a-InGaZnO4 (6.9 OH/nm²), N atom (in C8H19N2Ta; bonded to 2 C and Ta) of the adsorbed product of the step O-H* + O-Ta(NtBu)(NEt2)2* → (O)2Ta(NtBu)(NEt2)* + HNEt2 (earlier: Ta(NtBu)(NEt2)3 binds at O-H and loses NEt2 as HNEt2), coverage 0.86 per nm² by r2SCAN ΔSCF on r2SCAN+rVV10 geometries (remark: not checked against measurements; one small patch, and a learned potential made the glass; the surface is metastable, as it has a lower form; the product may have lower forms) → core-level N 1s binding-energy shift (relative to N bonded to 2 C and Ta in gaseous Ta(NtBu)(NEt2)3) -0.74 eV, initial-state part of the N 1s shift (relative to N bonded to 2 C and Ta in gaseous Ta(NtBu)(NEt2)3) -0.03 eV, final-state (screening) part of the N 1s shift (relative to N bonded to 2 C and Ta in gaseous Ta(NtBu)(NEt2)3) -0.71 eV
wurtzite AlN in P63mc, Ti on Al's site next to Zr on Al's site, in its lowest form at each charge by hybrid DFT (HSE06) (remark: not checked against measurements) → relaxation volume (charge 0) 12.7 Å³, slope of the formation energy with tensile biaxial strain in the (001) plane (charge 0) -427 meV/%, slope of the formation energy with tensile strain under uniaxial stress along [100] (charge 0, minimum over orientations) -156 meV/%, slope of the formation energy with tensile strain under uniaxial stress along [100] (charge 0, maximum over orientations) -150 meV/%